1. KCaAs (space group No. 129), (100)-oriented surface, 12.7 Å film: HSE03 calculated lowest direct bandgap 1.415 eV
2. Sc₂HfZr₄Ti (space group No. 123), Ti(Sc)⁰ defect (next to 4 Hf and 8 Zr), 32-atom cell: DFT (PBEsol) density of states N(E) averaged over approximately EF ± 0.4 eV 1.453 states/eV per atom